tetragonal HfMn2Si2 in I4/mmm / r²SCAN / formation energy -0.6 eV atom⁻¹
orthorhombic Mn5Pd6Ag in Immm / r²SCAN / V/N 15 Å³/atom
orthorhombic NbNi4In in Cmcm / r²SCAN / formation energy -0.2 eV atom⁻¹
trigonal Ca2CuZn6 in P-3m1 / r²SCAN / calcium 3d density of states at the Fermi energy per eV per calcium atom 0.62 / copper 3d density of states at the Fermi energy per eV per copper atom 0.095 / zinc 3d density of states at the Fermi energy per eV per zinc atom 0.007
monoclinic Sm3Ti3O8Se2 in P2_1/m / HSE06 (remark: 4f levels left out) / calculated energy band gap 1.6 eV
C15H12BrNO2S in P-1 / r²SCAN+rVV10 / number of electrons in occupied 2p states per C atom 2.7 / barycentre of the filled part of the C 2p band referenced to the valence band edge Ev -5.21 eV / number of electrons in occupied 1s states per H atom 0.7 / barycentre of the filled part of the H 1s band referenced to the valence band edge Ev -5.45 eV / number of electrons in occupied 2p states per O atom 4.2 / barycentre of the filled part of the O 2p band referenced to the valence band edge Ev -4.46 eV
tetragonal Au2InGaSe4 in I-4 / r²SCAN+rVV10 / shortest Ga–Se distance 2.43 Å / shortest Au–Se distance 2.59 Å / shortest In–Se distance 2.61 Å
triclinic CuFeI2Cl2 in P1 / r²SCAN+U+rVV10 / me* 17.00 m₀
hexagonal C4H12Cl4FeP in P6_3mc / r²SCAN+rVV10 / pressure coefficient of the band gap dE_g/dP -105 meV/GPa / calculated slope of Eg versus the natural logarithm of volume 0.90 eV / calculated volume deformation potential of the minimum direct band gap 0.90 eV / logarithmic volume derivative of the magnetic moment 0.02 / bulk modulus (K) 8.5 GPa
orthorhombic IrGe4 in Ccce / r²SCAN / imaginary part of the dielectric constant due to interband transitions at 3 eV 23 / imaginary part of the dielectric constant due to interband transitions at 5 eV 14
tetragonal Mg5In8Sn in I-4 / r²SCAN / electronic density of states at the Fermi level N(EF) 0.36 per eV per atom
monoclinic Tl2Mg3Cl8 in C2/m / HSE06 / calculated energy band gap 5.1 eV
La3Co2Sn7 in Cmmm / r²SCAN / shear modulus 40.5 GPa / elastic modulus 103 GPa / Poisson's ratio ν 0.27 / crystallographic density Dx 7.64 g/cm³ / bulk modulus (K) 73.4 GPa / universal anisotropy index (5G_V/GR + KV/KR − 6) 0.10
Ba2CaUO6 in P21/c / HSE06 / calculated smallest direct gap 4.15 eV / calculated band gap with SOC 3.81 eV / calculated direct gap Eg,dir with spin-orbit coupling included 3.82 eV
monoclinic SiTeI in C2/m / r²SCAN+rVV10 / electron effective mass along the b axis 0.11 m₀ / conduction-band effective mass at 15° from the normal to the (001) plane 0.34 m₀ / electron effective mass in a direction tilted 15 degrees from the a axis 1.5 m₀
monoclinic Ag2HgGeS4 in Pc / r²SCAN shifted to the HSE06 gap / refractive index at 589 nm for light polarized nearly perpendicular to the ab plane 2.79 / index of refraction for b-polarized light (589 nm) 2.81 / refractive index at 589 nm in a direction 6° from the a axis 2.91